M-antimony(III) oxyfluoride / TASK / calculated difference between the minimum direct gap and the fundamental gap with the TASK functional 0.00 eV
beta-gallium(II) sulfide [P6₃/mmc] / TASK / calculated difference between the minimum direct gap and the fundamental gap with the TASK functional 0.49 eV
LiAgO [I4/mmm] / TASK / calculated difference between the minimum direct gap and the fundamental gap with the TASK functional 0.54 eV
Cu₂CdSiS₄ [Pmn2₁] / TASK / calculated difference between the minimum direct gap and the fundamental gap with the TASK functional 0.00 eV
SnAs₂S₆ [R3] / TASK / calculated difference between the minimum direct gap and the fundamental gap with the TASK functional 0.35 eV
strontium thiogallate [Cccm] / TASK / calculated difference between the minimum direct gap and the fundamental gap with the TASK functional 0.08 eV
Zn₂GeS₄ [I4̄] / TASK / calculated difference between the minimum direct gap and the fundamental gap with the TASK functional 0.09 eV
potassium pentavanadate [P31m] / TASK / calculated difference between the minimum direct gap and the fundamental gap with the TASK functional 0.06 eV